First-principles data

Nb3Pt5 intermetallic [P4/mmm] / DFT-PBEsol / mean density of states in a window of roughly ±0.2 eV centred on E_F 0.638 states/eV per atom / arithmetic mean of the Voigt and Reuss shear moduli 114.9 GPa / isotropic Young's modulus in the Voigt–Reuss–Hill (VRH) scheme 299.6 GPa / elastic tensor component C11 441.6 GPa / elastic tensor component C12 113.9 GPa / elastic tensor component C13 193.0 GPa
Hf3Zr3FeSb2 (hafnium zirconium iron antimonide) [P-62m] / hybrid DFT (HSE06) / mean density of states in a window of roughly ±0.2 eV centred on E_F 0.555 states/eV per atom
Sc4SnSe3 (scandium tin selenide) [Cmmm] / WC / mean density of states in a window of roughly ±0.2 eV centred on E_F 0.478 states/eV per atom
Al4Au2PdPtSr2 [Amm2] / mTASK / mean density of states in a window of roughly ±0.2 eV centred on E_F 0.436 states/eV per atom
PdCrSe4 (palladium chromium selenide) [P2/m] / hybrid DFT (HSE06) / mean density of states in a window of roughly ±0.2 eV centred on E_F 0.275 states/eV per atom / DOS spin polarization near E_F 21.54 % / maximum local spin moment 3.076 μB
W2AgTe4 (tungsten silver telluride) [P3m1] / rev-vdW-DF2 / mean density of states in a window of roughly ±0.2 eV centred on E_F 0.194 states/eV per atom
Ru2Pd3Pt3 [C222] / r²SCAN+SOC / mean density of states in a window of roughly ±0.2 eV centred on E_F 1.273 states/eV per atom
Nb3W2Mo2 intermetallic [R-3m] / HISS / mean density of states in a window of roughly ±0.2 eV centred on E_F 0.455 states/eV per atom
Ba4AsS3 [Pm-3m], +3.6% biaxial strain in the (111) plane, other dimensions held / vdW-DF-cx / mean density of states in a window of roughly ±0.2 eV centred on E_F 0.575 states/eV per atom
CoNiS3 (cobalt nickel sulfide) [R-3] / optB88-vdW / mean density of states in a window of roughly ±0.2 eV centred on E_F 0.763 states/eV per atom
TiRuNi3Al3 [Amm2], +1.6% uniaxial strain along [100] / r²SCAN+rVV10 / mean density of states in a window of roughly ±0.2 eV centred on E_F 0.590 states/eV per atom
ZrAu4 intermetallic [I4/m], under biaxial strain of +2% in the (001) plane / r²SCAN+SOC / mean density of states in a window of roughly ±0.2 eV centred on E_F 0.318 states/eV per atom / E_strain 3.559 meV per atom / direction-averaged in-plane stress σ_ip (positive for tension) 1.498 GPa